Simulation summary

Calculations on Pr2PdAs2 [P6_3/mmc, hexagonal] with r²SCAN yield an enthalpy of formation of -1.51 eV per atom.
With r²SCAN, we obtain for Mg2CrGa3 [Cmcm] an enthalpy of formation of -0.19 eV per atom.